DFT results

Within TASK, three-coordinate B bonded to three Si atoms in place of a dangling-bond C near the boundary between SiO₂ and the ±(0001) faces of 4H-SiC (1.0 Å into the 4H-SiC from interface 2, the C face, (000-1), of 4H-SiC against SiO2) (remark: one site in one model; shallow levels aren't counted) is found to have a stable charge with the Fermi level at the VBM of 4H-SiC of 1 e and a stable charge with the Fermi level at the CBM of 4H-SiC of -1 e.